InSb, (110) film, thickness ≈ 11 Å, Bi substituted for the outermost Sb by LDA -> ionization potential 4.37 eV
Hf2ZrTaO8 (space group Amm2), neutral tantalum interstitial (Ta(i)), vs. pure elements, 24 atoms/cell by SevenNet-l3i5 (machine-learned potential) -> formation energy 5.44 eV
1T-PtSSe by LDA -> DOS within ~0.4 eV of EF 0.209 states/eV per atom
ScAl3O6 (space group R3) by r2SCAN -> cell parameter a 4.914 angstrom, unit cell dimension c 13.22 angstrom
Heusler Ni2MgSn(110) surface, 6.5-Å-thick slab by PBEsol -> DOS within ~0.2 eV of EF 0.601 states/eV per atom
KSbO2(001) surface (space group C2/c), 11.5-Å-thick slab by PBE+D3(BJ) -> ionization potential 4.40 eV
IrRhPt2O8 (space group Pmmm) by r2SCAN -> DOS within ~0.4 eV of EF 0.466 states/eV per atom
Cd2TeSe (space group P-4m2), cadmium-site vanadium, site fraction 1/16 by PBE -> substitutional energy 1.09 eV
ZrIr3, (111) film, thickness ≈ 9 Å by PBE -> calculated electronic band gap 0.00 eV
Mn3Pt (space group P63/mmc), (0001) surface, 4.0 Å film by r2SCAN (remark: doubtful) -> DOS at EF 1.312 states/eV per atom
low quartz (SiO2), (0001)-oriented surface, 7.3-Å-thick slab by PBEsol -> average nearest-neighbor distance 1.589 angstrom, film thickness measured between the outermost atomic centers 6.443 angstrom, shortest nearest-neighbor distance 1.524 angstrom
MgSiO3 (space group C2/m), (001) surface, 11.0 Å film by PBEsol -> average nearest-neighbor distance 1.697 angstrom, film thickness measured between the outermost atomic centers 9.973 angstrom, shortest nearest-neighbor distance 1.589 angstrom
CsCl (space group Pm-3m) by LDA -> cell parameter a 3.967 angstrom; vs expt.: a = 4.123 Å (CsCl type, 298 K)
MnPdNi6 (space group P4/mmm) by PBEsol -> DOS within ~0.4 eV of EF 1.420 states/eV per atom, spin polarization near the Fermi level -26.85 %, max. atomic spin moment ms 2.997 μB
α-GeSe, sheet, 2-layer by rev-vdW-DF2 (remark: doubtful) -> energy of cleavage 0.48 J m⁻²
β-Si3N4(0001) surface, 7.3-Å-thick slab by PBE+D3(BJ) (remark: doubtful: it includes the strain energy of another functional's geometry) -> surface formation energy 3.08 J m⁻²; vs expt.: Si3N4 (phase not stated): mean surface energy 1.8 J/m² (powder, clean, not oxidised)